First-principles data

1. C₁₀H₁₂O₄S (space group P2₁): r2SCAN+rVV10 nearest neighbours (C–H) 1.08 Å, nearest neighbours (C–O) 1.21 Å, nearest neighbours (C–C) 1.39 Å, nearest neighbours (O–S) 1.45 Å
2. Cs3LaAc2Te6 (space group C2/m): r2SCAN+rVV10 energy above hull 1 meV/atom, cohesive energy 4.21 eV/atom, density 5.44 g/cm³, formation energy with spin-orbit coupling -1.766 eV/atom